Relaxed structures from a DFT study of a 5-layer stack of H-MoTe2 in AbA BcB AbA CaC AbA stacking; sites lettered from the bottom, anions in capitals

They can include metastable forms, forms that only their symmetry keeps from distorting, and reference structures, such as a clean host or a free molecule. Many lattices were held, and may come from another functional.

A free-standing sheet (5 Mo and 10 Te atoms), relaxed in r2SCAN+rVV10:
15
Lattice="3.0624 -1.7681 0 3.0624 1.7681 0 0 0 45" pbc="T T F"
Te 0 0 6.379
Mo 2.042 0 8.176
Te 0 0 9.976
Te 2.042 0 13.544
Mo 4.083 0 15.343
Te 2.042 0 17.141
Te 0 0 20.701
Mo 2.042 0 22.501
Te 0 0 24.298
Te 4.083 0 27.858
Mo 0 0 29.657
Te 4.083 0 31.456
Te 0 0 35.026
Mo 2.042 0 36.824
Te 0 0 38.622

A free-standing sheet (5 Mo and 10 Te atoms), relaxed in rev-vdW-DF2:
15
Lattice="3.0509 -1.7614 0 3.0509 1.7614 0 0 0 45" pbc="T T F"
Te 0 0 6.528
Mo 2.034 0 8.342
Te 0 0 10.162
Te 2.034 0 13.603
Mo 4.068 0 15.42
Te 2.034 0 17.238
Te 0 0 20.681
Mo 2.034 0 22.501
Te 0 0 24.317
Te 4.068 0 27.761
Mo 0 0 29.579
Te 4.068 0 31.397
Te 0 0 34.841
Mo 2.034 0 36.658
Te 0 0 38.474

A free-standing sheet (5 Mo and 10 Te atoms), relaxed in optB86b-vdW:
15
Lattice="3.047 -1.7592 0 3.047 1.7592 0 0 0 45" pbc="T T F"
Te 0 0 6.512
Mo 2.031 0 8.327
Te 0 0 10.148
Te 2.031 0 13.595
Mo 4.063 0 15.413
Te 2.031 0 17.231
Te 0 0 20.68
Mo 2.031 0 22.501
Te 0 0 24.317
Te 4.063 0 27.768
Mo 0 0 29.587
Te 4.063 0 31.405
Te 0 0 34.855
Mo 2.031 0 36.672
Te 0 0 38.489

A free-standing sheet (5 Mo and 10 Te atoms), relaxed in LDA:
15
Lattice="3.0005 -1.7324 0 3.0005 1.7324 0 0 0 45" pbc="T T F"
Te 0 0 6.815
Mo 2 0 8.614
Te 0 0 10.419
Te 2 0 13.749
Mo 4.001 0 15.552
Te 2 0 17.355
Te 0 0 20.694
Mo 2 0 22.5
Te 0 0 24.3
Te 4.001 0 27.643
Mo 0 0 29.447
Te 4.001 0 31.25
Te 0 0 34.585
Mo 2 0 36.387
Te 0 0 38.189
